Calculated properties

Crystal, Space group, System, Method, Remark, Result
CdHOBr, P63mc, +4.5% biaxial (0001) strain at constant perpendicular cell length, DFT-r2SCAN, -, theoretical direct band gap 2.177 eV
TiAsSe, C2/m, -, DFT-PBEsol, doubtful: it relaxed to a cell whose proportions differ from the given one's by over 8%, V/N 17.4 Å^3/atom
HfGa5, Cmmm, -, DFT-PBEsol, without LO-TO splitting, highest-frequency Γ mode without LO–TO splitting 212 cm-1
LaIrGe2Si, I4mm, -, DFT-HSE06, -, theoretical band gap Eg 0.00 eV
SrCa2PbTeSe3, Pm, -, r2SCAN-L, doubtful, direction-averaged hole mass mh (harmonic mean) 0.657 m0
B3P2N, Cmcm, -, rVV10, -, Hill shear modulus 53.56 GPa; polycrystalline Young's modulus (Hill) 132.6 GPa; largest normal-mode wavenumber at the simulation cell's Brillouin-zone center 1180 cm-1; ν (Hill average) 0.237
Ba2AuBi, Fm-3m, -, DFT-HSE06, -, theoretical band gap Eg 0.78 eV
ordered Mg0.75Zn0.25S, P-43m, -, DFT-r2SCAN, -, theoretical band gap Eg 3.58 eV
CuZn2AlSe4, I-42m, -, DFT-r2SCAN, -, "min. optical phonon freq. at Γ (imag. as negative) 68.42 cm-1; κl,avg (300 K) 8.794 W/m-K; κL perpendicular to c at 300 K 8.616 W/m-K; lattice contribution to the c-axis thermal conductivity at 300 K 9.149 W/m-K; isotropic average of the lattice thermal conductivity tensor at 300 K in the absence of isotopic disorder 8.975 W/m-K"
Ba2TiPbO6, Amm2, -, AK13, doubtful, direction-averaged hole mass mh (harmonic mean) 0.626 m0
Mg4SnS5, Immm, -, DFT-PBEsol, -, theoretical band gap Eg 0.68 eV
Sn2Cd2SeTe3, Pm, -, DFT-r2SCAN, -, formation enthalpy -0.39 eV/atom
ditantalum silicide, I4/mcm, biaxially strained by -2.4% in the (110) plane, OFR2, -, D(E) averaged from about 0.2 eV below to about 0.2 eV above EF 0.521 states/eV per atom; strain energy Es 26.78 meV/atom; average in-plane stress (tensile positive) -11.62 GPa
HfZrGa, P63/mmc, -, DFT-PBEsol, -, theoretical band gap Eg 0.00 eV
KTl2AlF6, Fm-3m, -, BLYP, doubtful: the cell is unstable against strain in DFT, bulk modulus 39 GPa
In5AlN3P3, P3m1, -, PET-OMat-S (machine-learned potential), -, formation enthalpy -0.08 eV/atom